Task: estimate the Stillinger-Weber (force field) result for Cd5HgS3Se3 in P3m1.
Answer: bulk modulus 58 GPa

Task: estimate the DFT-PBEsol result for NbMoN₂ in P6̄m2.
Answer: bulk modulus 356 GPa